At the DFT-PBEsol level, cubic Li2 Na1 Pb1 in #225 shows a density of 4.820 g/cm³, a mean distance to the nearest neighbour of 3.011 Å, a lattice constant a of 6.954 Å and a mean distance from the Na site to its 8 nearest neighbours of 3.011 Å.
According to DFT-PBE, monoclinic Co1 Cu1 Ni1 Rh1 in #8 has a density of 9.699 g/cm³, a mean distance to the nearest neighbour of 2.504 Å, a lattice constant a of 8.442 Å, a lattice constant b of 10.26 Å, a lattice constant c of 6.146 Å and a β of the conventional cell of 133.1 °.
According to DFT-PBEsol, orthorhombic Cd1 Mg1 Se4 Zn2 in #38 has a density of 4.646 g/cm³, a mean distance to the nearest neighbour of 2.483 Å, a lattice constant a of 4.131 Å, a lattice constant b of 9.853 Å, a lattice constant c of 10.24 Å and a mean distance from the Se site to its 4 nearest neighbours of 2.530 Å.
According to DFT-PBE, CdAl2GeO6 in R3 has a density of 5.546 g/cm³, a mean distance to the nearest neighbour of 1.920 Å, a lattice constant a of 5.083 Å, a lattice constant c of 13.45 Å and a mean distance from the Al site to its first shell of neighbours of 1.922 Å.
At the DFT-PBEsol level, orthorhombic Al3 Sn1 in #65 shows a density of 4.322 g/cm³, a mean distance to the nearest neighbour of 2.971 Å, a lattice constant a of 5.943 Å, a lattice constant b of 8.364 Å, a lattice constant c of 3.087 Å and a mean distance from the Sn site to its 12 nearest neighbours of 3.005 Å.
At the DFT-PBEsol level, triclinic Ge1 N4 O1 Se1 Si3 in #1 (ordered, space group P1, 38% unlike pairs) shows a density of 3.916 g/cm³, a mean distance to the nearest neighbour of 1.773 Å, a lattice constant a of 5.558 Å, a lattice constant b of 7.322 Å and a lattice constant c of 7.435 Å.
At the DFT (r2SCAN) level, TaO2H in P4/mmm shows a density of 6.317 g/cm³, a mean distance to the nearest neighbour of 1.909 Å, a lattice constant a of 3.860 Å, a lattice constant c of 3.775 Å and a mean distance from the H site to its 2 nearest neighbours of 1.888 Å.
At the DFT-PBEsol level, 3C-silicon carbide in #216 (ε_[001] = +2.4%, uniaxial) shows a density of 3.177 g/cm³, a mean distance to the nearest neighbour of 1.895 Å, a shortest distance from Si to its first shell of neighbours of 1.895 Å, a longest distance from Si to its first shell of neighbours of 1.895 Å and a mean transverse strain of -0.586 %. In experiments on unstrained SiC (3C, F-43m), the density is 3.2 g/cm³ (300 K).
According to r²SCAN+rVV10, CdI2-type ferrous bromide has a density of 4.875 g/cm³, a mean distance to the nearest neighbour of 2.604 Å, a lattice constant a of 3.701 Å, a lattice constant c of 6.192 Å and a mean distance from the Br site to its 3 nearest neighbours of 2.604 Å. Experimentally, it has a density of 4.62 g/cm³ and a = 3.748 Å (C6).
According to DFT (r2SCAN), orthorhombic Cd1 O3 V1 in #63 has a density of 4.307 g/cm³, a mean distance to the nearest neighbour of 1.867 Å, a lattice constant a of 5.535 Å, a lattice constant b of 11.09 Å, a lattice constant c of 5.311 Å and a mean distance from the Cd site to its 5 nearest neighbours of 2.256 Å.
According to DFT-PBEsol, trigonal diniobium nitride (Nb2N) in #164 has a density of 8.227 g/cm³, a mean distance to the nearest neighbour of 2.153 Å, a lattice constant a of 3.115 Å, a lattice constant c of 4.800 Å and a mean distance from the Nb site to its 3 nearest neighbours of 2.153 Å. In experiments on Nb2N (hexagonal close-packed, P63/mmc), the density is 8.08 g/cm³ (pycnometry).
At the DFT-PBEsol level, cubic ordered Zn0.5Cd0.5 in #227 shows a density of 8.131 g/cm³, a mean distance to the nearest neighbour of 2.868 Å, a lattice constant a of 6.623 Å and a mean distance from the Zn site to its 8 nearest neighbours of 2.868 Å.
According to rev-vdW-DF2, trigonal C3 Hf1 Si3 Sn1 in #156 has a density of 6.128 g/cm³, a mean distance to the nearest neighbour of 2.050 Å, a lattice constant a of 3.158 Å, a lattice constant c of 26.19 Å and a mean distance from the Hf site to its first shell of neighbours of 2.783 Å.
According to DFT-PBEsol, zinc-blende ZnSe in #216 (-3% isotropic strain within the (001) plane) has a density of 5.515 g/cm³, a mean distance to the nearest neighbour of 2.419 Å, a shortest distance from Zn to its first shell of neighbours of 2.419 Å, a longest distance from Zn to its first shell of neighbours of 2.419 Å and a strain normal to the (001) plane of 3.542 %. In experiments on unstrained ZnSe (cubic, F-43m), the density is 5.26 g/cm³.
According to DFT-PBEsol, tetragonal As3 In3 Mg2 in #99 has a density of 5.927 g/cm³, a mean distance to the nearest neighbour of 2.939 Å, a lattice constant a of 4.376 Å, a lattice constant c of 9.040 Å and a mean distance from the Mg site to its 12 nearest neighbours of 3.147 Å.
At the DFT-PBEsol level, monoclinic lutetium orthophosphate (LuPO4) in #14 shows a density of 6.850 g/cm³, a mean distance to the nearest neighbour of 1.666 Å, a lattice constant a of 6.249 Å, a lattice constant b of 6.689 Å, a lattice constant c of 7.790 Å and a β of the conventional cell of 126.5 °. Experimentally, LuPO4 (I41/amd) has a density of 6.53 g/cm³.